First-principles data

## VAuTe2 in R-3m, #166, at p = 15 GPa
PET-MAD-S 1.6 (machine-learned potential) results
volume: 20 Å³ per atom

## CuPdNi2Mn2 in P4/mmm, #123
PET-OMat-S (machine-learned potential) results
volume: 13 Å³ per atom

## GaYCO in R-3m, #166
r2SCAN results
compression modulus: 158 GPa

## Ga4SbN3 in P63mc
PET-OMat-S (machine-learned potential) results
volume: 16 Å³ per atom

## InKF3 in R-3, #148
PBEsol results
Debye temperature (elastic): 206.7 K

## lacunar spinel GaNb4S8, at p = 2 GPa
WC results
average DOS within approximately ±0.4 eV of the Fermi level: 0.497 states/eV per atom

## CuLuP2 in P4/nmm, #129
r2SCAN results
volume: 16 Å³ per atom

## MnCr2TaO8 in Cm, #8
HSE03 results
net magnetic moment μ: 0.7 μB per atom

## Zn2Pd4Sc3 in C2/m, #12
r2SCAN results
a: 7.913 Å
unit-cell edge length b: 4.629 Å
lattice parameter c: 8.373 Å
density ρ: 7.584 g/cm³
average distance from each atom to its closest neighbor: 2.631 Å
β (conventional cell): 99.22 deg

## ZrSiC2 in Pmc21
LAK results
calculated smallest direct gap: 0.572 eV

## Zr3Se2Te4 in P-3m1, #164
r2SCAN+D3(BJ) results
average DOS within approximately ±0.2 eV of the Fermi level: 0.242 states/eV per atom
shear modulus (VRH average): 20.51 GPa
Young's modulus (Voigt–Reuss–Hill average): 49.68 GPa
elastic stiffness coefficient c11: 82.33 GPa
elastic stiffness coefficient c12: 15.96 GPa
elastic stiffness coefficient c13: 10.45 GPa

## IrSF in P3m1, #156
LDA results
remark: doubtful: it relaxed to a cell whose proportions differ from the given one's by over 8%
shear modulus (VRH average): 46.14 GPa
Young's modulus (Voigt–Reuss–Hill average): 117.5 GPa
elastic stiffness coefficient c11: 250.4 GPa
elastic stiffness coefficient c12: 86.46 GPa
elastic stiffness coefficient c13: 53.45 GPa
elastic stiffness coefficient c33: 68.22 GPa